Computed values

Crystal & Space group & System & Method & Remark & Result \\
\hline
NbGeSb & P4/nmm & +3% uniaxial strain along [110] & AM05 & - & DOS within ~0.2 eV of EF 0.292 states/eV per atom \\
Ni₂AuPtSi₄ & Pm & - & LDA & - & DOS within ~0.2 eV of EF 0.384 states/eV per atom \\
SnInCu₆ & P4/mmm & +0.5% biaxial strain in the (001) plane & PBE & - & DOS within ~0.2 eV of EF 0.305 states/eV per atom; mean in-plane stress σ∥ (positive = tensile) 0.799 GPa \\
Mo₂W₂Nb₃ & Fmm2 & +2.25% biaxial strain in the (001) plane, other dimensions held & PBEsol & - & DOS within ~0.2 eV of EF 0.683 states/eV per atom; total energy per atom referenced to zero strain 24.82 meV atom⁻¹; mean in-plane stress σ∥ (positive = tensile) 11.05 GPa \\
PbMn₆Ge & P4/mmm & - & PBE & not the ground state & DOS within ~0.2 eV of EF 0.977 states/eV per atom; near-EF spin polarization -28.89 %; max. atomic spin moment ms 2.411 Bohr magnetons \\
Sn₂PdAg₅ & Pmm2 & - & r2SCAN+rVV10 & - & DOS within ~0.2 eV of EF 0.274 states/eV per atom \\
CuZrSi₂ & P4/nmm & -3% biaxial strain in the (001) plane & PBEsol & - & DOS within ~0.2 eV of EF 0.353 states/eV per atom; total energy per atom referenced to zero strain 23.53 meV atom⁻¹; mean in-plane stress σ∥ (positive = tensile) -8.618 GPa \\
Ga₃Pt₅ & Cmmm & - & MS2 & - & DOS within ~0.2 eV of EF 0.343 states/eV per atom \\
Ga₄P₃N & P4̄3m & - & PBEsol & doubtful & DOS within ~0.2 eV of EF 0.028 states/eV per atom \\
ordered Sr₀.₅Ca₀.₅RuO₃ & I4̄2m & -2.4% biaxial strain in the (001) plane & PBE & - & DOS within ~0.2 eV of EF 0.428 states/eV per atom; near-EF spin polarization -38.10 %; max. atomic spin moment ms 1.012 Bohr magnetons; total energy per atom referenced to zero strain 12.90 meV atom⁻¹; mean in-plane stress σ∥ (positive = tensile) -7.368 GPa \\
MnFeTe2 & P-3m1 & +0.5% biaxial strain in the (0001) plane & PBE & - & DOS within ~0.2 eV of EF 0.572 states/eV per atom; near-EF spin polarization 12.08 %; max. atomic spin moment ms 3.327 Bohr magnetons \\
ordered InP₀.₅Sb₀.₅ & P3m1 & - & PBEsol+D3(BJ) & doubtful & DOS within ~0.2 eV of EF 0.055 states/eV per atom \\
HfSi & Cmmm & - & WC & - & DOS within ~0.2 eV of EF 0.428 states/eV per atom; mean magnitude of the group velocity on the Fermi surface 5.150 10⁵ m/s \\
Ti3CoPd2Ge3 & Amm2 & - & optB88-vdW & - & DOS within ~0.2 eV of EF 0.783 states/eV per atom \\
SiC & Pmma & at 2 GPa & PBE & - & DOS within ~0.2 eV of EF 0.190 states/eV per atom; mean magnitude of the group velocity on the Fermi surface 8.254 10⁵ m/s \\
Si₃C & Pmn2₁ & - & GFN1-xTB (tight binding) & - & DOS within ~0.2 eV of EF 0.051 states/eV per atom \\